First-principles data

Within DFT-PBEsol, the (010) surface plane of Si2As2O [Cmc21] (slab thickness = 6.3 Å) is found to have an average nearest-neighbour interatomic distance of 1.950 Å, a z_max − z_min of the slab's atomic positions of 3.082 Å and a shortest interatomic distance d_min of 1.671 Å.
Within DFT-PBE, the (11-20) surface plane of SnPbSe2 [R-3m] (slab thickness = 4.3 Å) is found to have an average nearest-neighbour interatomic distance of 2.791 Å, a z_max − z_min of the slab's atomic positions of 2.014 Å and a shortest interatomic distance d_min of 2.765 Å.
Within DFT-PBEsol, the (010) surface plane of Sn8CuAu [C222] (slab thickness = 17.4 Å) is found to have an average nearest-neighbour interatomic distance of 2.743 Å, a z_max − z_min of the slab's atomic positions of 14.34 Å and a shortest interatomic distance d_min of 2.675 Å.
Within DFT-PBE, the (010) surface plane of Al2Sc3N5 [Immm] (slab thickness = 6.6 Å) is found to have an average nearest-neighbour interatomic distance of 2.116 Å, a z_max − z_min of the slab's atomic positions of 4.492 Å and a shortest interatomic distance d_min of 2.016 Å.
Within DFT-PBEsol, the (010) surface plane of wurtzite-derived zinc silicon nitride (slab thickness = 12.5 Å) is found to have an average nearest-neighbour interatomic distance of 1.786 Å, a z_max − z_min of the slab's atomic positions of 11.37 Å and a shortest interatomic distance d_min of 1.652 Å.
A 2D slab of ReMoS2Se2 [P21/m] (1 ML) was studied in PBE+D3(BJ), where its average nearest-neighbour interatomic distance equals 2.431 Å, its separation of the outermost nuclei along the surface normal equals 3.496 Å, its lattice constant a equals 3.153 Å and its unit cell dimension b equals 5.582 Å.
The (0001) surface of Nb2WMo2 [R-3m] (9.2 Å film) was studied in DFT-PBEsol, where its average nearest-neighbour interatomic distance equals 2.619 Å, its z_max − z_min of the slab's atomic positions equals 7.711 Å and its shortest interatomic distance d_min equals 2.482 Å.
The (100) surface plane of TaVO4 [I-4m2] (slab thickness = 5.8 Å) was studied in DFT-PBEsol, where its average nearest-neighbour interatomic distance equals 1.894 Å, its z_max − z_min of the slab's atomic positions equals 4.774 Å and its shortest interatomic distance d_min equals 1.825 Å.
The (110) surface plane of AlNiPdMn [P4mm] (slab thickness = 6.3 Å) was studied in DFT-PBE, where its average nearest-neighbour interatomic distance equals 2.490 Å, its z_max − z_min of the slab's atomic positions equals 4.349 Å and its shortest interatomic distance d_min equals 2.378 Å.
Within DFT-PBE, a 2D slab of PbSn2GeSe4 is found to have an average nearest-neighbour interatomic distance of 2.696 Å, a separation of the outermost nuclei along the surface normal of 2.905 Å, a lattice constant a of 8.854 Å, a unit cell dimension b of 16.91 Å, a mean Ge–neighbor distance (3 nearest neighbors) of 2.645 Å and a mean Pb–neighbor distance (3 nearest neighbors) of 2.908 Å.
The (110) surface plane of D03-ordered triiron aluminide (slab thickness = 4.1 Å) was studied in DFT-PBE, where its average nearest-neighbour interatomic distance equals 2.436 Å, its z_max − z_min of the slab's atomic positions equals 2.258 Å and its shortest interatomic distance d_min equals 2.390 Å.
Within DFT-r2SCAN, the (001) surface of Mo [Im-3m] (7.8 Å film) is found to have an average nearest-neighbour interatomic distance of 2.652 Å, a z_max − z_min of the slab's atomic positions of 5.998 Å and a shortest interatomic distance d_min of 2.628 Å.